First-principles data

vacant O site in low-density amorphous InGaZnO4 (mass density 5.24 g/cm³), 168-atom sample no. 8 | r2SCAN meta-GGA (remark: a learned potential made the glass; not checked against measurements) | long-range diffusion barrier relative to the most stable site, q = +2: 1.68 eV